HISS run on RhLiAgNaH6 (F-43m, no. 216) (remark: doubtful: it includes the strain energy of another functional's geometry) finished: alloy formation enthalpy from the Fm-3m parent compounds Na2LiRhH6 and Ag2LiRhH6 = -6.546 meV atom⁻¹